Simulation summary

| Crystal | Space group | Case | Method | Remark | Result |
|---|---|---|---|---|---|
| LaTa2Ir2 | I4/mmm, No. 139 | neutral antisite Ir on the Ta sublattice, supercell size: 25 atoms | r2SCAN+SOC | - | mean density of states in a window of roughly ±0.4 eV centred on E_F 0.664 states/eV per atom |
| Ti3Hf2C2N3 | Imm2 | neutral C vacancy (next to 2 Hf and 4 Ti), 50-atom cell | HSE12 | - | mean density of states in a window of roughly ±0.4 eV centred on E_F 0.245 states/eV per atom |
| Ta2Mn | I4/mmm, No. 139 | neutral Mn vacancy, supercell size: 27 atoms | HSE12 | - | mean density of states in a window of roughly ±0.4 eV centred on E_F 0.316 states/eV per atom |
| LaPtInGa2 | P4/nmm, No. 129 | neutral antisite Pt on the La sublattice, supercell size: 30 atoms | r2SCAN+SOC | - | mean density of states in a window of roughly ±0.4 eV centred on E_F 0.422 states/eV per atom |
| Ga8Al2N4As3P3 | Pm, No. 6 | - | HSE06 | - | mean density of states in a window of roughly ±0.4 eV centred on E_F 0.044 states/eV per atom |
| Rh2Cu5 | P-1 | Pt substituting for Cu (next to 8 Cu and 4 Rh), 1 in 20 | optPBE-vdW | - | mean density of states in a window of roughly ±0.4 eV centred on E_F 0.989 states/eV per atom |
| La3YSb4 | Cmmm | neutral La vacancy (site 1 of 2), 32-atom cell | PBEsol | - | mean density of states in a window of roughly ±0.4 eV centred on E_F 0.467 states/eV per atom |
| Pd5Al3 | P63/mcm, No. 193 | - | rSCAN | - | mean density of states in a window of roughly ±0.4 eV centred on E_F 0.317 states/eV per atom |
| HfTa5C5 | C2/m, No. 12 | - | PBEsol | - | mean density of states in a window of roughly ±0.4 eV centred on E_F 0.329 states/eV per atom |
| Sr2ScRuO6 | R-3, No. 148 | neutral antisite Sc on the Sr sublattice, supercell size: 30 atoms | PBEsol | not the ground state | mean density of states in a window of roughly ±0.4 eV centred on E_F 0.254 states/eV per atom; spin polarization near the Fermi level -44.48 %; total spin moment per cell 7.998 μB; maximum local spin moment 1.487 μB |
| ordered SnS0.75Se0.25Te | P3m1, No. 156 | substitutional Bi impurity at the Sn site (site 1 of 4), 1/12 substitution | HSE12s | - | mean density of states in a window of roughly ±0.4 eV centred on E_F 0.211 states/eV per atom |
| Ta4W2Mo3 | P-3m1, No. 164 | substitutional Hf impurity at the Ta site (next to 7 Mo, 4 Ta and 3 W), Hf doping level: 6.25% | PBEsol | - | mean density of states in a window of roughly ±0.4 eV centred on E_F 0.646 states/eV per atom |
| ordered Sc3In0.25Al0.75 | P4/mmm, No. 123 | substitutional Ge impurity at the Al site (site 2 of 2), 1/6 substitution | GAM | - | mean density of states in a window of roughly ±0.4 eV centred on E_F 1.372 states/eV per atom |
| Co2AlSi2 | P-3m1, No. 164 | substitutional Na impurity at the Si site, Na doping level: 8.33% | HSE06 | - | mean density of states in a window of roughly ±0.4 eV centred on E_F 0.300 states/eV per atom |
| Y5CS5 | P-1, No. 2 | neutral native C interstitial, supercell size: 33 atoms | PBEsol | - | mean density of states in a window of roughly ±0.4 eV centred on E_F 0.154 states/eV per atom |
| B2 RhIn | - | substitutional Si impurity at the In site, Si doping level: 12.5% | LDA | - | mean density of states in a window of roughly ±0.4 eV centred on E_F 0.572 states/eV per atom |
| Sr2AuGa4Ge3 | P-4m2 | Hg substituting for Au, 1 in 4 | r2SCAN+SOC | - | mean density of states in a window of roughly ±0.4 eV centred on E_F 0.282 states/eV per atom |
| Ti3Pt | Pm-3n, No. 223 | substitutional Y impurity at the Pt site, Y doping level: 12.5% | PBEsol | - | mean density of states in a window of roughly ±0.4 eV centred on E_F 1.202 states/eV per atom |
| Hf2Ge | I4/mcm, No. 140 | substitutional Sc impurity at the Hf site, 1/16 substitution | MS-B86bl | - | mean density of states in a window of roughly ±0.4 eV centred on E_F 0.506 states/eV per atom |
| La9Ru4In5 | I4/mmm, No. 139 | substitutional Zn impurity at the In site (8-fold site), 1/10 substitution | HSE06 | - | mean density of states in a window of roughly ±0.4 eV centred on E_F 0.557 states/eV per atom |
| HfZrN2 | P-6m2 | - | mBEEF | - | mean density of states in a window of roughly ±0.4 eV centred on E_F 0.248 states/eV per atom |
| 1T-PtSe2 | P-3m1, No. 164 | substitutional Bi impurity at the Pt site, 1/9 substitution | r2SCAN | - | mean density of states in a window of roughly ±0.4 eV centred on E_F 0.174 states/eV per atom |
| Ti4CrGe3 | I4/mcm, No. 140 | - | HSE12s | - | mean density of states in a window of roughly ±0.4 eV centred on E_F 0.442 states/eV per atom |
| HfTi3C2N2 | R-3m | neutral O interstitial, 32-atom cell | r2SCAN+D3(BJ) | - | mean density of states in a window of roughly ±0.4 eV centred on E_F 0.298 states/eV per atom |
| ordered LaIr2Sn1.5Ge0.5 | P-4m2, No. 115 | neutral H interstitial defect, supercell size: 30 atoms | r2SCAN+SOC | - | mean density of states in a window of roughly ±0.4 eV centred on E_F 0.469 states/eV per atom |
| Ti2ZnGa | P4/mmm, No. 123 | - | HSE06 | - | mean density of states in a window of roughly ±0.4 eV centred on E_F 0.602 states/eV per atom |
| La3NiIn5 | P31m, No. 157 | substitutional Tl impurity at the In site (9-fold site), 1/15 substitution | HSE06 | - | mean density of states in a window of roughly ±0.4 eV centred on E_F 0.381 states/eV per atom |
| Mn5FeNi4 | P4/m, No. 83 | - | PBEsol | - | mean density of states in a window of roughly ±0.4 eV centred on E_F 0.938 states/eV per atom; spin polarization near the Fermi level 0.86 %; maximum local spin moment 3.421 μB |
| TaW3S7Te | P1, No. 1 | substitutional Cl impurity at the S site (site 3 of 7), 1/14 substitution | r2SCAN+D3(BJ) | - | mean density of states in a window of roughly ±0.4 eV centred on E_F 0.199 states/eV per atom |
| TiMo3S4Se4 | P3m1, No. 156 | - | r2SCAN+D3(BJ) | doubtful: the average over energy may be far from the value at the Fermi level itself, and can even change the other way | mean density of states in a window of roughly ±0.4 eV centred on E_F 0.119 states/eV per atom |
| ScHf3Al8 | P3m1, No. 156 | - | r2SCAN+rVV10+SOC | - | mean density of states in a window of roughly ±0.4 eV centred on E_F 0.379 states/eV per atom |
| Y5Si3 | P63/mcm, No. 193 | substitutional La impurity at the Y site (8-fold site), 1/20 substitution | r2SCAN-L | - | mean density of states in a window of roughly ±0.4 eV centred on E_F 0.608 states/eV per atom |